compound & system & theory & remark & E(product) − E(empty glass) − E(free molecule) [eV] \\
\hline
hydrogenated amorphous silicon carbon nitride (SiCN:H) with 39 at.% H (model composition Si$_{36}$N$_{22}$C$_{28}$H$_{54}$) & reaction Si-N + NH3 → Si-NH2 + H-N of one molecule with one Si-N bond, local geometry of one site picked for a low-energy final state: 1.79 Å bond from the attacked Si (4 N ligands) to the leaving N (bound to 3 Si, angles to the bond 112° and 127°) & r²SCAN+rVV10 & this method missed its lab check on reaction energies; the glass is a bond-switching model & -1.19 \\